Relaxed structures from a DFT study of atomic H adsorbed on Si-terminated tetragonal WSi2(112) precovered with 9.6 Cl per nm²

They can include metastable forms and reference structures, such as a clean host or a free molecule. Learned potentials proposed many of the starting structures, and made any amorphous part.

A slab (Cl12Si60W24), relaxed in rev-vdW-DF2 with the first 48 atoms held:
96
Lattice="12.8777 0 0 -3.2607 9.6582 0 0 0 25" pbc="T T F"
Si 3.079 3.092 6
Si 9.518 3.092 6
Si -0.154 6.311 6
Si 6.285 6.311 6
Si 3.051 9.531 6
Si 9.49 9.531 6
Si 5.51 2.3 6.67
Si 11.949 2.3 6.67
Si 2.276 5.519 6.67
Si 8.715 5.519 6.67
Si -0.957 8.739 6.67
Si 5.482 8.739 6.67
W 1.479 1.485 7.322
W 7.918 1.485 7.322
W 4.685 4.705 7.322
W 11.124 4.705 7.322
W 1.451 7.924 7.322
W 7.89 7.924 7.322
Si 3.887 0.671 7.973
Si 10.326 0.671 7.973
Si 0.654 3.89 7.973
Si 7.093 3.89 7.973
Si 3.86 7.109 7.973
Si 10.299 7.109 7.973
Si 3.085 3.098 8.643
Si 9.524 3.098 8.643
Si -0.148 6.317 8.643
Si 6.29 6.317 8.643
Si 3.057 9.537 8.643
Si 9.496 9.537 8.643
W 5.493 2.283 9.294
W 11.932 2.283 9.294
W 2.26 5.503 9.294
W 8.699 5.503 9.294
W -0.973 8.722 9.294
W 5.465 8.722 9.294
Si 1.462 1.468 9.946
Si 7.901 1.468 9.946
Si 4.668 4.688 9.946
Si 11.107 4.688 9.946
Si 1.435 7.907 9.946
Si 7.874 7.907 9.946
Si 3.893 0.676 10.616
Si 10.332 0.676 10.616
Si 0.66 3.896 10.616
Si 7.099 3.896 10.616
Si 3.866 7.115 10.616
Si 10.304 7.115 10.616
W 9.513 3.088 11.216
W 6.271 6.307 11.249
W 3.05 9.523 11.232
W 3.089 3.082 11.287
W -0.162 6.326 11.29
W 9.48 9.522 11.269
Si 2.289 5.497 11.896
Si 8.709 5.508 11.892
Si 5.425 8.738 11.933
Si 11.912 2.298 12.016
Si -0.999 8.726 11.961
Si 5.534 2.256 12.053
Si 1.432 7.942 12.53
Si 1.45 1.509 12.629
Si 7.949 1.514 12.587
Si 4.762 4.741 12.688
Si 7.833 7.88 12.693
Si 11.079 4.654 12.805
W 3.906 0.669 13.217
W 10.324 0.677 13.207
W 0.714 3.887 13.175
W 7.172 3.936 13.179
W 10.236 7.133 13.158
W 3.851 7.166 13.184
Si 9.517 3.116 13.803
Si 3.093 3.225 13.809
Si 0.033 6.161 13.782
Si 9.399 9.468 13.846
Si 5.977 6.098 14.375
Si 8.453 5.867 14.471
Si 5.634 8.651 14.498
Si 2.419 8.883 14.463
Si 1.993 0.004 14.648
Si 2.416 5.539 14.579
Si 4.662 2.003 15.126
Cl 6.686 2.743 15.362
Cl -0.093 2.962 15.431
Cl -1.256 6.754 15.367
Si 11.011 1.471 15.462
Cl 5.427 5.569 16.346
Cl 8.721 5.851 16.544
Cl 2.062 8.671 16.513
Cl 5.321 8.894 16.542
Cl 2.062 5.314 16.619
Cl 9.8 2.672 16.719
Cl -1.297 9.626 16.711
Cl 11.731 0.16 16.915
Cl 4.125 2.288 17.087

A slab (Cl12Si60W24), relaxed in rev-vdW-DF2 with the first 48 atoms held:
96
Lattice="12.8777 0 0 -3.2607 9.6582 0 0 0 25" pbc="T T F"
Si 3.079 3.092 6
Si 9.518 3.092 6
Si -0.154 6.311 6
Si 6.285 6.311 6
Si 3.051 9.531 6
Si 9.49 9.531 6
Si 5.51 2.3 6.67
Si 11.949 2.3 6.67
Si 2.276 5.519 6.67
Si 8.715 5.519 6.67
Si -0.957 8.739 6.67
Si 5.482 8.739 6.67
W 1.479 1.485 7.322
W 7.918 1.485 7.322
W 4.685 4.705 7.322
W 11.124 4.705 7.322
W 1.451 7.924 7.322
W 7.89 7.924 7.322
Si 3.887 0.671 7.973
Si 10.326 0.671 7.973
Si 0.654 3.89 7.973
Si 7.093 3.89 7.973
Si 3.86 7.109 7.973
Si 10.299 7.109 7.973
Si 3.085 3.098 8.643
Si 9.524 3.098 8.643
Si -0.148 6.317 8.643
Si 6.29 6.317 8.643
Si 3.057 9.537 8.643
Si 9.496 9.537 8.643
W 5.493 2.283 9.294
W 11.932 2.283 9.294
W 2.26 5.503 9.294
W 8.699 5.503 9.294
W -0.973 8.722 9.294
W 5.465 8.722 9.294
Si 1.462 1.468 9.946
Si 7.901 1.468 9.946
Si 4.668 4.688 9.946
Si 11.107 4.688 9.946
Si 1.435 7.907 9.946
Si 7.874 7.907 9.946
Si 3.893 0.676 10.616
Si 10.332 0.676 10.616
Si 0.66 3.896 10.616
Si 7.099 3.896 10.616
Si 3.866 7.115 10.616
Si 10.304 7.115 10.616
W 3.042 9.516 11.246
W 9.481 9.516 11.246
W 3.088 3.084 11.291
W 9.527 3.084 11.292
W -0.172 6.308 11.26
W 6.266 6.309 11.261
Si 2.23 5.515 11.913
Si 8.668 5.516 11.912
Si -1.018 8.708 11.902
Si 5.419 8.709 11.903
Si 5.532 2.223 12.066
Si 11.971 2.222 12.066
Si 1.42 7.905 12.485
Si 7.859 7.905 12.485
Si 1.475 1.504 12.62
Si 7.913 1.505 12.619
Si 4.71 4.695 12.617
Si 11.148 4.694 12.616
W 3.875 0.615 13.213
W 10.313 0.615 13.213
W 0.707 3.971 13.211
W 7.146 3.972 13.211
W 3.856 7.164 13.215
W 10.296 7.164 13.215
Si 3.08 3.146 13.807
Si 9.52 3.147 13.806
Si -0.555 5.976 14.312
Si 5.885 5.976 14.312
Si 2.313 8.792 14.492
Si 8.752 8.793 14.491
Si -1.138 8.919 14.457
Si 5.302 8.918 14.456
Si 2.458 5.473 14.576
Si 8.9 5.472 14.575
Si 4.596 1.918 15.154
Si 11.034 1.916 15.156
Cl 0.119 2.832 15.421
Cl 6.559 2.833 15.42
Cl -0.712 5.909 16.403
Cl 5.727 5.912 16.403
Cl 1.885 8.427 16.501
Cl 8.325 8.427 16.5
Cl -1.445 9.3 16.479
Cl 4.997 9.3 16.478
Cl 2.485 5.115 16.621
Cl 8.924 5.115 16.621
Cl 4.043 2.029 17.125
Cl 10.482 2.029 17.127

A slab (Cl12Si60W24), relaxed in rev-vdW-DF2 with the first 48 atoms held:
96
Lattice="12.8777 0 0 -3.2607 9.6582 0 0 0 25" pbc="T T F"
Si 3.079 3.092 6
Si 9.518 3.092 6
Si -0.154 6.311 6
Si 6.285 6.311 6
Si 3.051 9.531 6
Si 9.49 9.531 6
Si 5.51 2.3 6.67
Si 11.949 2.3 6.67
Si 2.276 5.519 6.67
Si 8.715 5.519 6.67
Si -0.957 8.739 6.67
Si 5.482 8.739 6.67
W 1.479 1.485 7.322
W 7.918 1.485 7.322
W 4.685 4.705 7.322
W 11.124 4.705 7.322
W 1.451 7.924 7.322
W 7.89 7.924 7.322
Si 3.887 0.671 7.973
Si 10.326 0.671 7.973
Si 0.654 3.89 7.973
Si 7.093 3.89 7.973
Si 3.86 7.109 7.973
Si 10.299 7.109 7.973
Si 3.085 3.098 8.643
Si 9.524 3.098 8.643
Si -0.148 6.317 8.643
Si 6.29 6.317 8.643
Si 3.057 9.537 8.643
Si 9.496 9.537 8.643
W 5.493 2.283 9.294
W 11.932 2.283 9.294
W 2.26 5.503 9.294
W 8.699 5.503 9.294
W -0.973 8.722 9.294
W 5.465 8.722 9.294
Si 1.462 1.468 9.946
Si 7.901 1.468 9.946
Si 4.668 4.688 9.946
Si 11.107 4.688 9.946
Si 1.435 7.907 9.946
Si 7.874 7.907 9.946
Si 3.893 0.676 10.616
Si 10.332 0.676 10.616
Si 0.66 3.896 10.616
Si 7.099 3.896 10.616
Si 3.866 7.115 10.616
Si 10.304 7.115 10.616
W 9.508 3.082 11.233
W 3.037 9.539 11.239
W 9.489 9.53 11.231
W 3.069 3.078 11.283
W -0.154 6.291 11.257
W 6.284 6.303 11.281
Si 11.883 2.344 11.883
Si 5.455 2.355 11.906
Si 2.239 5.498 11.915
Si 8.748 5.486 11.893
Si -0.99 8.706 11.91
Si 5.434 8.715 12.049
Si 1.581 1.395 12.612
Si 8.086 1.463 12.569
Si 1.44 7.936 12.555
Si 7.916 7.972 12.634
Si 4.74 4.714 12.811
Si 11.098 4.668 12.842
W 3.948 0.614 13.204
W 10.403 0.7 13.18
W 0.664 3.935 13.236
W 7.185 3.934 13.216
W 3.794 7.135 13.188
W 10.325 7.131 13.156
Si 3.026 3.42 13.832
Si 6.467 6.277 13.804
Si 6.276 1.558 14.001
Si -0.273 1.566 14.052
Si 9.662 3.007 14.169
Si -0.36 6.106 14.391
Si 8.952 5.47 14.504
Si -0.714 8.528 14.466
Si 9.209 8.929 14.511
Si 2.645 8.979 14.498
Si 2.167 5.765 14.564
Si 5.179 7.649 15.15
Cl 5.992 9.641 15.348
Cl 3.457 1.952 15.355
Cl 0.221 2.94 15.613
Cl 6.473 3.129 15.559
Cl 9.819 2.801 16.302
Cl -0.952 5.684 16.382
Cl 8.486 5.672 16.52
Cl -0.856 8.912 16.511
Cl 2.397 5.316 16.594
Cl 8.808 8.947 16.556
Cl 2.474 8.98 16.594
Cl 5.309 7.035 17.102

A slab (Cl12HSi60W24), relaxed in rev-vdW-DF2 with the first 48 atoms held:
97
Lattice="12.8777 0 0 -3.2607 9.6582 0 0 0 25" pbc="T T F"
Si 3.079 3.092 6
Si 9.518 3.092 6
Si -0.154 6.311 6
Si 6.285 6.311 6
Si 3.051 9.531 6
Si 9.49 9.531 6
Si 5.51 2.3 6.67
Si 11.949 2.3 6.67
Si 2.276 5.519 6.67
Si 8.715 5.519 6.67
Si -0.957 8.739 6.67
Si 5.482 8.739 6.67
W 1.479 1.485 7.322
W 7.918 1.485 7.322
W 4.685 4.705 7.322
W 11.124 4.705 7.322
W 1.451 7.924 7.322
W 7.89 7.924 7.322
Si 3.887 0.671 7.973
Si 10.326 0.671 7.973
Si 0.654 3.89 7.973
Si 7.093 3.89 7.973
Si 3.86 7.109 7.973
Si 10.299 7.109 7.973
Si 3.085 3.098 8.643
Si 9.524 3.098 8.643
Si -0.148 6.317 8.643
Si 6.29 6.317 8.643
Si 3.057 9.537 8.643
Si 9.496 9.537 8.643
W 5.493 2.283 9.294
W 11.932 2.283 9.294
W 2.26 5.503 9.294
W 8.699 5.503 9.294
W -0.973 8.722 9.294
W 5.465 8.722 9.294
Si 1.462 1.468 9.946
Si 7.901 1.468 9.946
Si 4.668 4.688 9.946
Si 11.107 4.688 9.946
Si 1.435 7.907 9.946
Si 7.874 7.907 9.946
Si 3.893 0.676 10.616
Si 10.332 0.676 10.616
Si 0.66 3.896 10.616
Si 7.099 3.896 10.616
Si 3.866 7.115 10.616
Si 10.304 7.115 10.616
W 3.074 3.099 11.243
W 9.504 3.083 11.21
W 6.29 6.313 11.233
W 3.051 9.535 11.233
W -0.17 6.317 11.252
W 9.486 9.513 11.259
Si 2.293 5.507 11.903
Si 8.711 5.494 11.911
Si -0.952 8.717 11.922
Si 5.493 8.725 11.897
Si 5.487 2.322 12.017
Si 11.916 2.316 12.016
Si 1.408 1.471 12.675
Si 7.899 1.494 12.73
Si 11.076 4.64 12.733
Si 4.742 4.748 12.653
Si 7.846 7.921 12.715
Si 1.402 7.921 12.825
W 3.875 7.163 13.131
W 3.904 0.716 13.181
W 10.337 0.704 13.195
W 0.738 3.925 13.175
W 7.142 3.922 13.195
W 10.28 7.134 13.217
Si 3.013 3.038 13.818
Si 9.499 3.153 13.819
Si -0.127 6.235 13.817
Si 3.035 9.518 13.796
Si 9.4 9.506 13.851
H 4.13 4.015 14.286
Si 8.301 5.958 14.441
Si 5.866 6.127 14.365
Si 2.169 5.877 14.53
Si 5.447 8.89 14.511
Si -1.197 9.303 14.516
Si 4.657 1.437 15.447
Si 11.05 1.557 15.443
Cl 6.476 2.824 15.398
Cl -0.084 3.044 15.434
Cl -1.513 6.242 15.47
Cl 5.284 5.627 16.323
Cl 8.507 6.01 16.523
Cl 1.883 5.905 16.59
Cl 5.326 8.919 16.581
Cl -1.185 9.167 16.585
Cl 3.448 2.632 16.712
Cl 9.783 2.735 16.677
Cl 5.427 0.101 16.851
Cl 11.821 0.278 16.9

A slab (Cl12HSi60W24), relaxed in rev-vdW-DF2 with the first 48 atoms held:
97
Lattice="12.8777 0 0 -3.2607 9.6582 0 0 0 25" pbc="T T F"
Si 3.079 3.092 6
Si 9.518 3.092 6
Si -0.154 6.311 6
Si 6.285 6.311 6
Si 3.051 9.531 6
Si 9.49 9.531 6
Si 5.51 2.3 6.67
Si 11.949 2.3 6.67
Si 2.276 5.519 6.67
Si 8.715 5.519 6.67
Si -0.957 8.739 6.67
Si 5.482 8.739 6.67
W 1.479 1.485 7.322
W 7.918 1.485 7.322
W 4.685 4.705 7.322
W 11.124 4.705 7.322
W 1.451 7.924 7.322
W 7.89 7.924 7.322
Si 3.887 0.671 7.973
Si 10.326 0.671 7.973
Si 0.654 3.89 7.973
Si 7.093 3.89 7.973
Si 3.86 7.109 7.973
Si 10.299 7.109 7.973
Si 3.085 3.098 8.643
Si 9.524 3.098 8.643
Si -0.148 6.317 8.643
Si 6.29 6.317 8.643
Si 3.057 9.537 8.643
Si 9.496 9.537 8.643
W 5.493 2.283 9.294
W 11.932 2.283 9.294
W 2.26 5.503 9.294
W 8.699 5.503 9.294
W -0.973 8.722 9.294
W 5.465 8.722 9.294
Si 1.462 1.468 9.946
Si 7.901 1.468 9.946
Si 4.668 4.688 9.946
Si 11.107 4.688 9.946
Si 1.435 7.907 9.946
Si 7.874 7.907 9.946
Si 3.893 0.676 10.616
Si 10.332 0.676 10.616
Si 0.66 3.896 10.616
Si 7.099 3.896 10.616
Si 3.866 7.115 10.616
Si 10.304 7.115 10.616
W 3.07 3.085 11.246
W 9.515 3.093 11.213
W 6.283 6.302 11.241
W 3.053 9.536 11.247
W -0.171 6.317 11.282
W 9.488 9.516 11.263
Si 2.291 5.51 11.886
Si 8.706 5.501 11.892
Si 5.468 8.746 11.911
Si 5.514 2.298 12.028
Si 11.917 2.301 12.007
Si -0.963 8.726 11.966
Si 1.455 1.517 12.654
Si 7.931 1.504 12.664
Si 4.729 4.719 12.722
Si 1.415 7.909 12.72
Si 7.852 7.878 12.69
Si 11.088 4.657 12.771
W 3.875 7.16 13.127
W 3.924 0.716 13.21
W 10.353 0.678 13.19
W 0.717 3.891 13.163
W 7.15 3.935 13.204
W 10.248 7.131 13.166
Si 9.503 3.108 13.806
Si 3.112 3.153 13.818
Si 0.068 6.159 13.803
Si 2.962 9.388 13.85
Si 9.416 9.477 13.842
H 7.262 0.813 14.287
Si 5.971 6.1 14.364
Si 2.464 5.54 14.531
Si 8.477 5.831 14.465
Si 5.737 8.591 14.498
Si -1.238 9.577 14.613
Si 11.027 1.484 15.448
Cl 6.517 2.867 15.416
Cl -0.081 2.99 15.424
Cl -1.291 6.64 15.364
Si 4.709 1.493 15.452
Cl 5.391 5.649 16.338
Cl 8.694 5.849 16.541
Cl 5.368 8.872 16.526
Cl 2 5.681 16.564
Cl 9.796 2.67 16.695
Cl -1.24 9.479 16.684
Cl 5.485 0.087 16.808
Cl 3.598 2.696 16.776
Cl 11.783 0.192 16.899

A slab (Cl12HSi60W24), relaxed in rev-vdW-DF2 with the first 48 atoms held:
97
Lattice="12.8777 0 0 -3.2607 9.6582 0 0 0 25" pbc="T T F"
Si 3.079 3.092 6
Si 9.518 3.092 6
Si -0.154 6.311 6
Si 6.285 6.311 6
Si 3.051 9.531 6
Si 9.49 9.531 6
Si 5.51 2.3 6.67
Si 11.949 2.3 6.67
Si 2.276 5.519 6.67
Si 8.715 5.519 6.67
Si -0.957 8.739 6.67
Si 5.482 8.739 6.67
W 1.479 1.485 7.322
W 7.918 1.485 7.322
W 4.685 4.705 7.322
W 11.124 4.705 7.322
W 1.451 7.924 7.322
W 7.89 7.924 7.322
Si 3.887 0.671 7.973
Si 10.326 0.671 7.973
Si 0.654 3.89 7.973
Si 7.093 3.89 7.973
Si 3.86 7.109 7.973
Si 10.299 7.109 7.973
Si 3.085 3.098 8.643
Si 9.524 3.098 8.643
Si -0.148 6.317 8.643
Si 6.29 6.317 8.643
Si 3.057 9.537 8.643
Si 9.496 9.537 8.643
W 5.493 2.283 9.294
W 11.932 2.283 9.294
W 2.26 5.503 9.294
W 8.699 5.503 9.294
W -0.973 8.722 9.294
W 5.465 8.722 9.294
Si 1.462 1.468 9.946
Si 7.901 1.468 9.946
Si 4.668 4.688 9.946
Si 11.107 4.688 9.946
Si 1.435 7.907 9.946
Si 7.874 7.907 9.946
Si 3.893 0.676 10.616
Si 10.332 0.676 10.616
Si 0.66 3.896 10.616
Si 7.099 3.896 10.616
Si 3.866 7.115 10.616
Si 10.304 7.115 10.616
W 3.056 3.09 11.215
W 9.506 3.084 11.21
W 6.287 6.306 11.242
W 3.053 9.537 11.231
W -0.166 6.32 11.27
W 9.491 9.519 11.26
Si 2.295 5.509 11.933
Si 8.709 5.495 11.915
Si -0.963 8.726 11.925
Si 5.501 8.729 11.896
Si 5.505 2.319 11.988
Si 11.925 2.312 12.01
Si 1.444 1.499 12.723
Si 7.902 1.496 12.735
Si 11.079 4.644 12.721
Si 7.845 7.922 12.72
Si 1.429 7.97 12.696
Si 4.719 4.748 12.768
W 3.881 7.189 13.133
W 3.923 0.71 13.18
W 10.343 0.708 13.193
W 0.715 3.918 13.17
W 7.146 3.918 13.199
W 10.283 7.137 13.221
Si 3.317 3.095 13.732
Si 9.504 3.155 13.814
Si -0.107 6.239 13.832
Si 3.039 9.541 13.801
Si 9.406 9.51 13.848
H 2.109 3.952 14.441
Si 8.291 5.961 14.443
Si 5.858 6.158 14.405
Si 5.415 8.941 14.511
Si -1.184 9.31 14.516
Si 2.106 6.269 14.63
Si 11.035 1.535 15.447
Cl 6.485 2.833 15.412
Cl -0.119 3.05 15.428
Si 4.664 1.461 15.453
Cl -1.525 6.235 15.465
Cl 5.285 5.655 16.358
Cl 8.514 5.988 16.524
Cl 5.3 8.966 16.58
Cl -1.177 9.176 16.585
Cl 3.462 2.671 16.707
Cl 9.781 2.716 16.689
Cl 1.867 6.064 16.678
Cl 5.419 0.124 16.868
Cl 11.823 0.258 16.897

A slab (Cl12Si60W24), relaxed in rev-vdW-DF2 with the first 48 atoms held:
96
Lattice="12.8777 0 0 -3.2607 9.6582 0 0 0 25" pbc="T T F"
Si 3.079 3.092 6
Si 9.518 3.092 6
Si -0.154 6.311 6
Si 6.285 6.311 6
Si 3.051 9.531 6
Si 9.49 9.531 6
Si 5.51 2.3 6.67
Si 11.949 2.3 6.67
Si 2.276 5.519 6.67
Si 8.715 5.519 6.67
Si -0.957 8.739 6.67
Si 5.482 8.739 6.67
W 1.479 1.485 7.322
W 7.918 1.485 7.322
W 4.685 4.705 7.322
W 11.124 4.705 7.322
W 1.451 7.924 7.322
W 7.89 7.924 7.322
Si 3.887 0.671 7.973
Si 10.326 0.671 7.973
Si 0.654 3.89 7.973
Si 7.093 3.89 7.973
Si 3.86 7.109 7.973
Si 10.299 7.109 7.973
Si 3.085 3.098 8.643
Si 9.524 3.098 8.643
Si -0.148 6.317 8.643
Si 6.29 6.317 8.643
Si 3.057 9.537 8.643
Si 9.496 9.537 8.643
W 5.493 2.283 9.294
W 11.932 2.283 9.294
W 2.26 5.503 9.294
W 8.699 5.503 9.294
W -0.973 8.722 9.294
W 5.465 8.722 9.294
Si 1.462 1.468 9.946
Si 7.901 1.468 9.946
Si 4.668 4.688 9.946
Si 11.107 4.688 9.946
Si 1.435 7.907 9.946
Si 7.874 7.907 9.946
Si 3.893 0.676 10.616
Si 10.332 0.676 10.616
Si 0.66 3.896 10.616
Si 7.099 3.896 10.616
Si 3.866 7.115 10.616
Si 10.304 7.115 10.616
W 3.071 3.09 11.242
W 9.51 3.086 11.218
W 6.279 6.303 11.244
W 3.051 9.532 11.238
W -0.164 6.321 11.283
W 9.49 9.519 11.258
Si 2.293 5.519 11.881
Si 8.704 5.506 11.897
Si 5.501 8.722 11.89
Si 5.502 2.308 12.008
Si 11.915 2.306 12.006
Si -0.95 8.727 11.968
Si 1.454 1.52 12.643
Si 7.908 1.488 12.709
Si 4.732 4.711 12.738
Si 7.831 7.884 12.746
Si 11.091 4.662 12.776
Si 1.457 7.942 12.812
W 3.898 7.15 13.124
W 3.916 0.729 13.21
W 10.342 0.691 13.195
W 0.72 3.897 13.161
W 7.155 3.915 13.198
W 10.252 7.134 13.156
Si 3.119 3.144 13.818
Si 9.509 3.129 13.809
Si 0.082 6.171 13.8
Si 3.052 9.509 13.806
Si 9.407 9.484 13.831
Si 5.978 6.152 14.319
Si 2.485 5.507 14.515
Si 8.444 5.863 14.456
Si 5.438 8.891 14.51
Si -1.253 9.598 14.617
Si 11.039 1.499 15.448
Cl 6.56 2.803 15.415
Cl -0.06 2.983 15.428
Cl -1.28 6.673 15.354
Si 4.729 1.472 15.461
Cl 5.434 5.686 16.304
Cl 2.031 5.7 16.546
Cl 8.707 5.882 16.528
Cl 5.289 8.936 16.576
Cl 9.821 2.707 16.689
Cl -1.273 9.526 16.686
Cl 5.415 0.066 16.847
Cl 3.624 2.729 16.751
Cl 11.745 0.184 16.9
